Computed values

r2SCAN+rVV10 run on a free-standing (101) film of 5 cation layers cut from tetragonal (P42/nmc) ZrO2, indexed on a 3.6 × 3.6 × 5.2 Å cell, with 4 × (O added as a peroxide) on each face per 45 Å² cell (remark: not checked against measurements) finished: surface stress along the 7.19 Å cell edge (tensile positive) = -2.52 N/m, tension-positive surface stress at right angles to the cell's 7.19 Å side = -0.13 N/m, unsigned shear surface stress along the cell's 7.19 Å side = 0.11 N/m